Calculated properties

| crystal | theory | calculated lower sheet's gap [eV] | calculated upper sheet's gap [eV] |
|---|---|---|---|
| bilayer with MoSSe on top of PtS₂ | HSE06 with r2SCAN's spin-orbit shift | 2.62 | 1.94 |
| MgPSe3 on PtTeSe | HSE06 with r2SCAN's spin-orbit shift | 1.13 | 3.04 |
| bilayer with ZrS₂ on top of W₀.₇₅Mo₀.₂₅Se₂ | HSE06 with r2SCAN's spin-orbit shift | 1.74 | 1.98 |
| Mo0.75W0.25Se2 on Sb2Te2Se | HSE06 with r2SCAN's spin-orbit shift | 0.762 | 1.78 |